Calculated properties

r2SCAN+rVV10 run on bare ruthenium(0001), bis(ethylcyclopentadienyl)ruthenium adsorbed on a full inhibitor layer of benzaldehyde (bound by benzaldehyde → C7H5O* + ½ H2; 2.5 per nm²), less one molecule per cell,, simulation cell cross-section 1.57 nm² (remark: not checked against measurements) finished: adsorption energy for molecular (undissociated) adsorption, negative if favorable = -1.23 eV
r2SCAN+rVV10 run on bare tungsten(110), tetrakis(tert-butoxo)hafnium adsorbed on a full inhibitor layer of (dimethylamino)trimethylsilane (bound by SiMe3(NMe2) → SiC5H14N* + ½ H2; 2.0 per nm²), simulation cell cross-section 1.48 nm² (remark: not checked against measurements) finished: adsorption energy for molecular (undissociated) adsorption, negative if favorable = -0.78 eV
rev-vdW-DF2//r2SCAN+rVV10 run on amorphous Si3N4 with 4.3 NH2 and 4.3 NH per nm², tricarbonyl(trimethylenemethane)ruthenium adsorbed on a full inhibitor layer of butyltrihydroxysilane (bound by Si(nBu)(OH)3 + NH2* → SiC4H11O3* + NH3; 3.4 per nm²), 1.16 nm² cell (remark: not checked against measurements; one patch of a glass that a learned potential made; the slab has a lower form) finished: adsorption energy for molecular (undissociated) adsorption, negative if favorable = -0.47 eV
rev-vdW-DF2//r2SCAN+rVV10 run on amorphous SiO2 with 4.1 OH per nm², bis(ethylcyclopentadienyl)ruthenium adsorbed on a full inhibitor layer of trimethoxy(propyl)silane (bound by Si(nPr)(OMe)3 + H* → SiC5H13O2* + CH4O; 2.8 per nm²), 1.45 nm² cell (remark: not checked against measurements; one patch of a glass that a learned potential made; the slab has a lower form) finished: adsorption energy for molecular (undissociated) adsorption, negative if favorable = -0.59 eV
rev-vdW-DF2//r2SCAN+rVV10 run on a-HfO2 with an OH site density of 6.7 sites/nm², tricarbonyl(trimethylenemethane)ruthenium adsorbed on a full inhibitor layer of 3-hexyne (bound by hexyne + H* → C6H11*; 2.5 per nm²), less one molecule per cell,, simulation cell cross-section 1.19 nm² (remark: not checked against measurements; one patch of a glass that a learned potential made) finished: adsorption energy for molecular (undissociated) adsorption, negative if favorable = -0.69 eV
optB88-vdW//r2SCAN+rVV10 run on bare tantalum(110), aniline adsorbed, simulation cell cross-section 1.23 nm² (remark: not checked against measurements) finished: adsorption energy for molecular (undissociated) adsorption, negative if favorable = -2.86 eV
RPBE//r2SCAN+rVV10 run on bare platinum(111), Mo(C6H6)2 adsorbed, simulation cell cross-section 1.07 nm² (remark: not checked against measurements; crowded by its periodic images; its electronic state is in doubt; the adsorbed molecule has a nearly broken bond) finished: adsorption energy for molecular (undissociated) adsorption, negative if favorable = 0.15 eV
optB88-vdW//r2SCAN+rVV10 run on bare molybdenum(110), Mo(CO)6 adsorbed on a full inhibitor layer of 2,2,6,6-tetramethyl-3,5-heptanedione (enol) (bound by Hthd → C11H19O2* + ½ H2; 1.3 per nm²), simulation cell cross-section 1.54 nm² (remark: not checked against measurements; it binds more strongly between the inhibitors) finished: adsorption energy for molecular (undissociated) adsorption, negative if favorable = -0.59 eV
HSE06-D3(BJ)//r2SCAN+rVV10 run on native cobalt oxide, modelled as wurtzite CoO(0001) with 5.7 bridging OH/nm², ethanol adsorbed, simulation cell cross-section 1.40 nm² (remark: not checked against measurements; includes a rearrangement of the surface) finished: adsorption energy for molecular (undissociated) adsorption, negative if favorable = -1.13 eV
r2SCAN+rVV10 run on bare Cu(111), (cyclopentadienyl)tris(dimethylamido)hafnium adsorbed on a full inhibitor layer of HCOOH (bound by HCOOH → CHO2* + ½ H2; 6.7 per nm²), 1.48 nm² cell (remark: not checked against measurements) finished: adsorption energy for molecular (undissociated) adsorption, negative if favorable = -0.95 eV
HSE06-D3(BJ)//r2SCAN+rVV10 run on amorphous Al2O3 with 7.2 OH per nm², MoO2Cl2 adsorbed on a full inhibitor layer of ethanethiol (bound by EtSH + OH* → C2H5S* + H2O; 4.5 per nm²), less one molecule per cell,, 1.11 nm² cell (remark: not checked against measurements; one patch of a glass that a learned potential made; the slab has a lower form) finished: adsorption energy for molecular (undissociated) adsorption, negative if favorable = -1.29 eV
optB88-vdW//r2SCAN+rVV10 run on a-TiO2 with an OH site density of 4.1 sites/nm², bis(ethylcyclopentadienyl)ruthenium adsorbed on a full inhibitor layer of butanethiol (bound by BuSH + OH* → C4H9S* + H2O; 2.7 per nm²), less one molecule per cell,, simulation cell cross-section 1.46 nm² (remark: not checked against measurements; one patch of a glass that a learned potential made) finished: adsorption energy for molecular (undissociated) adsorption, negative if favorable = -1.09 eV
optB88-vdW//r2SCAN+rVV10 run on clean TiN(100), tetrakis(dimethylamido)hafnium adsorbed on a full inhibitor layer of ethanol (bound by EtOH → C2H5O* + ½ H2; 6.7 per nm²), simulation cell cross-section 1.78 nm² (remark: not checked against measurements) finished: adsorption energy for molecular (undissociated) adsorption, negative if favorable = -0.76 eV